Calculated properties

an O vacancy near the interface of HfO2 on Si(001) (0.3 Å into the amorphous HfO2 from interface 1, the upper (001) face of Si against HfO2, total charge +1, reaction: H in the O vacancy → the vacancy + H on a nearby anion) was studied in HISS + transition-state theory with a kT/h prefactor (remark: one path at one site in one model; not checked against measurements), where its log10 of the forward rate constant (s⁻¹) from the ZPE-corrected barrier at 125 °C equals -15.1, its log10 of the forward rate constant (s⁻¹) from the ZPE-corrected barrier at 400 °C equals -3.4, its log10 k_r (s⁻¹, ZPE-corrected, T = 125 °C) equals -15.1 and its log10 k_r (s⁻¹, ZPE-corrected, T = 400 °C) equals -3.4. LaScO3 (perovskite) (film orientation: (001), biaxial strain: -1%, SG: P21/m) was studied in PBEsol (remark: not checked against measurements), where its lowest Γ-point optical phonon frequency (20-atom cell, no LO-TO splitting) equals 91 cm-1 and its max. optical phonon freq. at Γ (20-atom cell, no NAC) equals 672 cm-1. an M-phase (P21/c) ZrO2 (100) film with 6 layers of metal ions and vacuum on both sides (surface peroxide formed by adding 2 O to each face of the 28 Å² cell) was studied in r2SCAN on r2SCAN+rVV10 geometries (remark: not checked against measurements), where its surface energy σ (mean of both faces, relative to the crystal and free O2 at 0 K) equals 2.09 J/m2, its relative energy ΔE taking the bulk m-phase (P21/c) and isolated O2 at 0 K as zero equals 601.5 meV per cation, its oxygen adsorption energy E_ads per adatom in the peroxo configuration, with respect to the clean film and O2 (exothermic if negative) equals 0.309 eV and its magnitude of the vacuum potential step across the slab equals 0.01 eV. Within a mean-field microkinetic model on rev-vdW-DF2 (worse than guessing on published processes), thermal ALD of Ir on Ir(211) from Ir(CH2CHCH2)(CO)3, then H2O (doses: 10 Pa for 2 s then 100 Pa for 10 s, with 5 s purges) (remark: this model missed its lab check; every site acts as a step edge in the model; the precursor already loosens a ligand as it lands; the model has no sink for the precursor's carbon, so any that stays limits growth; unlimited, CVD-like growth from an endless supply of gas, with solid C favoured) is found to have a net growth per cycle of iridium at a deposition temperature of 300 °C of 62 atoms/nm² and a net growth per cycle of iridium at a deposition temperature of 400 °C of 190 atoms/nm². Within rev-vdW-DF2, the bond scission of adsorbed CH3CH that gives CH3* and CH* on the Si-terminated (111) surface of NiSi2 is found to have a TS bond distance of the cleaving C–C bond of 2.09 Å, a magnitude of the TS imaginary frequency with the slab atoms held fixed of 462 cm-1, a net charge on the adsorbate at the saddle point (Bader partitioning) of -1.15 e and a ZPE correction to the forward barrier of -0.10 eV. Within HSE06 on r2SCAN+rVV10 geometries, few-layer WS2 (5 layers, AbA CaC AcA CbC BcB stacking order) (stacking sequence read from the bottom up, capital letters denote anions) (remark: not checked against measurements) is found to have a calculated E_g of 1.70 eV. Within r2SCAN molecular dynamics, one impact of a neutral 14 eV Ar atom on (0001)-oriented graphite (incidence angle 60° from the surface normal, impact parameters 1.74 and 1.03 Å to two top-layer C atoms, slab at 0 K, depth measured from the topmost host atom, positive inward) (remark: one trajectory, not a mean) is found to have a slab kinetic energy at 168.2 fs of 2.25 eV. electron-impact cracking of GeH3Cl gas to GeH3⁺ + Cl + 2e⁻ was studied in B2GP-PLYP-D3(BJ)//ωB97X-D3(BJ) (remark: not checked against measurements), where its thermodynamic threshold energy at 0 K equals 11.98 eV. Within HSE06, the •SiO_3 dangling-bond defect in the near-interface region of a nitrided SiO2/Si(110) stack (6.1 Å into the amorphous SiO2 from interface 1, total charge 0, reaction: Si• + H2 → Si-H + H) (remark: one path at one site in one model; this method missed its lab check) is found to have an activation barrier in the forward direction of 0.46 eV, a backward barrier of 0.13 eV and an energy of reaction (final minus initial state) of 0.33 eV. Within r2SCAN ΔSCF on r2SCAN+rVV10 geometries, a surface Hf atom (bonded to 6 O, and to F of the adsorbate; 0.9 Å below the adsorbate-free surface's top heavy atom; one of 2 alike) beside reacted hexafluorobutadiene (split into C4F5 (on Hf and O) and F (on Hf)) on bare monoclinic HfO2(-111) (coverage 0.76 per nm²) (remark: its lab check passed, but had no case like this; its calibration, in a metal, may not carry over; other products may be lower; less sure for a transition metal in a compound) is found to have a Hf 4f7/2 core-level binding energy (CLBE, from the surface's pre-adsorption vacuum level, aligned to one measured peak) of 21.73 eV. gaseous RuF(CO)2 (name: dicarbonylfluororuthenium) was studied in binary-encounter-Bethe (BEB) theory on Hartree-Fock orbitals with an ωB97M-V threshold (remark: not checked against measurements; Hartree-Fock's electronic state may differ from DFT's), where its total electron-impact ionization cross section at 10 eV equals 0.00982 Å², its total electron-impact ionization cross section at 12 eV equals 0.161 Å², its total electron-impact ionization cross section at 15 eV equals 0.780 Å², its total electron-impact ionization cross section at 20 eV equals 2.30 Å², its total electron-impact ionization cross section at 30 eV equals 5.55 Å² and its total electron-impact ionization cross section at 50 eV equals 8.78 Å². Within HSE06 on r2SCAN geometries, Tl interstitial in carbon-doped oxide (SiCOH) with CH3:Si = 2:3 (E_F = E_g/2 above the VBM) (remark: not checked against measurements; the glass is a bond-switching model) is found to have an equilibrium charge state of 1 e. A Zn atom (neighbours O at 1.84, 1.90 and 1.95 Å; nearest metal In at 2.89 Å; 2.28 Å from the defect) at an O vacancy (charge +2; the missing O was bonded to 1 In, 1 Ga and 1 Zn; nearest metals Zn at 2.3 Å, In at 3.3 Å, Ga at 3.3 Å and In at 3.6 Å) in low-density a-InGaZnO4 model with ρ = 4.75 g·cm⁻³ was studied in r2SCAN (remark: not checked against measurements; a learned potential made the glass; without the cell's charged background, about 0.2 eV higher per unit of positive charge; with the core hole its sign may differ), where its ΔE_B(Zn 1s, initial state) with respect to the pristine-film Zn average equals 0.76 eV and its ΔE_B(Zn 1s, initial state) with respect to the same site in the defect-free cell equals 0.92 eV. W on Si's site in diamond cubic Si (Fd-3m) was studied in DD-RSH-CAM (remark: spin-orbit coupling matters here, and is left out; less sure for a partly filled d or f shell; a charge may not be stable), where its (0/−1) defect level above the top of the valence band equals 1.07 eV and its (0/−1) defect level below the bottom of the conduction band equals 0.02 eV. Within ωB97M-V//ωB97X-D3(BJ), the gas-phase dissociation PtOF → PtO + F (remark: not checked against measurements; a ground state's spin is unsure) is found to have a BDE at 0 K of 4.03 eV. Pca2₁ ZrO2 with 6.25% Ce on the cation sites (single-domain (111) epitaxial film at -1% in-plane biaxial strain, single Zr30Ce2O64 SQS, 1 ∥ long axis, 3 ∥ polarization defined relative to the fluorite phase) was studied in r2SCAN (remark: not checked against measurements), where its elastic stiffness constant C44 equals 84 GPa, its elastic stiffness constant C55 equals 83 GPa and its elastic stiffness constant C66 equals 119 GPa. OH on amorphous Al2O3 (7.2 F per nm²) (molecular adsorbate, areal density 0.90 nm⁻²) was studied in rev-vdW-DF2//r2SCAN+rVV10 (remark: not checked against measurements; one small patch, and a learned potential made the glass; the surface is metastable, as it has a lower form), where its binding energy to the surface (negative if bound) equals -2.17 eV. surface decomposition of Si3H8* to SiH3SiHSiH3* + H* on the Si termination of TaSi2(10-12) was studied in rev-vdW-DF2 (remark: the barrier may be too low, as DFT didn't follow the whole path; it probably has a faster way to split), where its length of the breaking Si-H bond in the transition state equals 1.91 Å, its magnitude of the TS imaginary frequency with the slab atoms held fixed equals 572 cm-1, its net charge on the adsorbate at the saddle point (Bader partitioning) equals -0.53 e and its ZPE correction to the forward barrier equals -0.08 eV. The reaction O-[C4H12NSi]* + Ti(NMe2)4 → O-Ti(NMe2)3* + [C4H12NSi]NMe2 (Ti(NMe2)4 = tetrakis(dimethylamido)titanium) at a full inhibitor layer of bis(dimethylamino)dimethylsilane (bound by SiMe2(NMe2)2 + H* → SiC4H12N* + C2H7N; 2.1 per nm²) on amorphous SiO2 with 4.1 OH per nm² (1.45 nm² cell) was studied in r2SCAN+rVV10 (remark: not checked against measurements; one patch of a glass that a learned potential made; the slab has a lower form), where its reaction energy to the adsorbed products, relative to the separated reactants equals 0.53 eV and its E(separated products) − E(separated reactants) equals -0.20 eV. A substitutional In impurity at the Hf site (In_Hf) in zircon-type hafnium silicate was studied in r2SCAN with HSE06 band edges + a polaron self-interaction correction (remark: this method missed its lab check on levels), where its ZPL energy for electron capture by the 0 charge state equals 6.29 eV, its relaxation energy E_rel (electron capture, initial charge 0) equals 1.28 eV, its mean phonon energy E_ph for capture of an electron by the 0 charge state equals 69 meV, its S (Huang–Rhys, lower bound) for e⁻ capture at q = 0 equals 18.4, its classical electron capture barrier ΔE_b (initial charge 0) equals 4.92 eV and its emission linewidth at room temperature for electron capture by the 0 charge state equals 0.75 eV. Within r2SCAN on HSE06 geometries, a H–P defect pair (H_i–P_C) in 4H-silicon carbide (P63mc) (4H polytype, charge +1, spin 1/2, on the hexagonal site of C, about Cs symmetry, nucleus: C with 4 Si at 1.85 to 1.89 Å, 3.69 Å from the atom with the most spin) (remark: this charge is never the stable one; in a test radical the isotropic part was over 25% off the all-electron value) is found to have a ¹³C Fermi contact term a of 30.0 MHz and an axial component b of the carbon-13 hyperfine tensor (A∥ = a + 2b) of 3.34 MHz. Within rev-vdW-DF2, one adsorbed Ni atom on the bare (100) surface of TiN (remark: the same calculation in r2SCAN+rVV10 missed its lab check on barriers) is found to have a lowest-barrier direction's hop activation energy of 0.403 eV. the post-reaction complex of the ligand exchange MoOF4 + Si2H6 → MoH(O)F3 + SiH3SiH2F in the gas phase (singlet spin state) was studied in PW6B95-D3(BJ)//ωB97X-D3(BJ) (remark: not checked against measurements), where its ΔH(298 K) relative to separated reactants equals -38.7 kJ mol⁻¹. the reaction Ta(NH)F4* → TaF4* + NH* on N-terminated ε-TaN(10-11) was studied in optB88-vdW//rev-vdW-DF2 (remark: this method puts whole depositions too far uphill), where its Δ_rE for separately adsorbed species equals -0.46 eV.